Simulation summary

tetragonal AuGa5Te8 (P-42m, No. 111) was studied in r2SCAN+rVV10, where its calculated density equals 6.09 g/cm3, its energy relative to competing phases equals 8 meV atom⁻¹ and its cohesive energy equals 3.10 eV atom⁻¹. Within r2SCANh, α-tin monosulfide (Pnma, No. 62) (treated as non-magnetic) is found to have a calculated band gap Eg of 0.90 eV. In the lab, SnS (orthorhombic, Pnma) shows a band gap of 1.08 eV (single crystal, 300 K, indirect, optical absorption). Within G0W0 from r2SCAN, orthorhombic vanadium pentoxide (V2O5) (Pmmn, No. 59) is found to have a G0W0 Fermi surface complexity factor for electrons of 1.5, an electron effective mass m* from single-shot GW along the axis of smallest mass of 2.62 m_0, an assured Fermi surface complexity factor for electrons from G0W0 of 1.4 and an assured DOS mass md* for electrons from G₀W₀ of 4.11 m_0. monoclinic InSb3O6 (C2, No. 5) was studied in r2SCAN+rVV10 with the gap of HSE06, with independent particles, where its extinction coefficient k of the film at 193 nm equals 1.16 and its Re(ñ) of the film at 193 nm equals 2.26. Li2TiS3 (C2/m) was studied in r²SCAN, where its calculated density equals 2.66 g/cm3, its energy relative to competing phases equals -40 meV atom⁻¹ and its cohesive energy equals 4.34 eV atom⁻¹. Within r²SCAN, MnIr2Se4 (Fd-3m) is found to have a volume of 21.1 A^3/atom. tetragonal Dy2Ni2Sb (P4/mbm, No. 127) was studied in r²SCAN, where its calculated density equals 9.60 g/cm3 and its total density of states (TDOS) at EF equals 0.615 per eV per atom. Within HSE06, aluminum antimonide (AlSb) (temperature: 300) is found to have a largest eigenvalue of the κl tensor at 300 K (HSE06 + BTE) of 60.69 W/m·K, an average lattice thermal conductivity without isotope scattering at 300 K from the Boltzmann transport equation using HSE06 of 63.97 W/m·K, a fractional four-phonon scattering rate Γ4/Γ_tot of heat-carrying phonons at 300 K from the HSE06 Boltzmann transport equation (BTE) of 22.7 %, a Λ50 at 300 K (phonon BTE, HSE06) of 340.6 nm, a lattice thermal conductivity along the a axis at 300 K from the Boltzmann transport equation with HSE06 of 60.69 W/m·K and a lattice contribution to the thermal conductivity along b at 300 K (Boltzmann transport, HSE06 hybrid functional) of 60.69 W/m·K. As measured, AlSb (F-43m) has a thermal conductivity of 57 W/(m K) (zincblende, 298 K). Within r2SCAN+rVV10, monoclinic BiAuTe (C2/c, No. 15) is found to have a modulus of rigidity of 22 GPa and a Young's modulus (Y) of 56 GPa. Within HSE06, triclinic Hf3Zr4GeO16 (P1, No. 1) is found to have a magnetization M of 0.00 μ_B/atom. hexagonal lithium bromide (LiBr) (P6_3/mmc, No. 194) was studied in r²SCAN, where its modulus of rigidity equals 17 GPa and its Young's modulus (Y) equals 42 GPa. In the lab, LiBr (NaCl structure, Fm-3m) shows a Young's modulus of 37.67 GPa (polycrystal, 298 K, Voigt-Reuss-Hill average of single-crystal constants, from single-crystal elastic constants). In the lab, LiBr (rock salt, Fm-3m) shows a shear modulus of 15.06 GPa (295 K, Hill average of single-crystal elastic constants, ultrasonic pulse). Within r²SCAN, orthorhombic PdGeSe (Pca2_1, No. 29) is found to have a formation enthalpy of -0.44 eV atom⁻¹. monoclinic TiTaO4 (C2, No. 5) was studied in r2SCAN+U, where its magnetization M equals 0.00 μ_B/atom. monoclinic lutetium oxide was studied in Boltzmann equation in r2SCAN, where its fraction of the phonon thermal conductivity carried by interband tunneling at 300 K (r2SCAN BTE) equals 9.10 %, its lattice thermal conductivity anisotropy ratio κ_max/κ_min at 300 K (BTE, r2SCAN) equals 1.38, its lattice contribution to the thermal conductivity along the least conducting axis at 300 K, calculated by solving the BTE with the r²SCAN functional equals 4.38 W/m·K, its r2SCAN BTE mode-averaged phonon linewidth normalized by frequency at 300 K equals 2.99 % and its average κL (r2SCAN, 300 K) equals 5 W/m·K. In the lab, Lu2O3 (bixbyite, Ia-3) shows a thermal conductivity of 12.5 W/(m K) (303 K, undoped). CaPbSe2 (P4/mmm) was studied in HSE06, where its calculated minimum direct energy gap equals 1.02 eV. The (10-1) surface of Lu2Sc4SiS5 (C2/m) was studied in r²SCAN, where its specific surface energy equals 0.71 J m-2.